| formula | system | method | remark | A_iso(²⁵Mg) [MHz] | anisotropic ²⁵Mg hyperfine coupling constant b (A∥ = a + 2b) [MHz] |
|---|---|---|---|---|---|
| periclase (MgO) | complex formed by a vacant oxygen site and boron replacing magnesium, charge +2, spin 1/2, about Cs symmetry, nucleus: Mg with 5 O at 2.03 to 2.21 Å, 3.05 Å from the atom with the most spin, mean of 2 alike | r2SCAN on HSE06 geometries | the isotropic part lacks core polarization | -17.0 | -1.77 |